SOGGA gives BaLaLuO₂ (space group No. 59) ((2,2) superlattice) a formation energy from the elements of -2.2 eV atom⁻¹.

rSCAN predicts that CoMoNi₂ (space group No. 123) (remark: doubtful: it includes the strain energy of another functional's geometry) has a formation energy from the elements of 0.1 eV atom⁻¹.

MS2 predicts that Ag2SnAsP (space group P2/m) (1 + 1 superlattice) (remark: doubtful: it includes the strain energy of another functional's geometry) has a formation energy from the elements of 0.1 eV atom⁻¹.

PBEsol predicts that Rh3Ir (space group P63/mmc) has a formation energy from the elements of 0.0 eV atom⁻¹.

rSCAN predicts that C₂MoV (space group No. 156) ((2,2) superlattice) (remark: doubtful: it includes the strain energy of another functional's geometry) has a formation energy from the elements of -0.2 eV atom⁻¹.

r2SCAN gives Cu₄Ge₂S₃Se₃ (space group No. 25) ((1,1) superlattice) a formation energy from the elements of -0.4 eV atom⁻¹.

PBEsol gives Fe₂SiV (space group No. 216) (remark: doubtful) a formation energy from the elements of -0.4 eV atom⁻¹.

r2SCAN predicts that Mn₄TiZr (space group No. 216) (remark: doubtful) has a formation energy from the elements of 0.0 eV atom⁻¹.